[PBE] InAl4N5 (space group R-3m) (remark: doubtful: it includes the strain energy of another functional's geometry): formation energy = -1.00 eV per atom
[Stillinger-Weber (force field)] Zn5S3Se2 (space group R3m), +3% biaxial strain in the (10-10) plane: atomic volume = 21.7 Å^3/atom
[PBEsol] Y2O3 (yttrium sesquioxide) (space group P6/mmm): calculated E_gap = 1.76 eV [lab value: Y2O3 (cubic, Ia-3): band gap 5.6 eV]
[vdW-DF] LaSbN2I2 (space group Pmm2), external pressure of 4 GPa (remark: doubtful): DOS within ~0.2 eV of EF = 0.378 states/eV per atom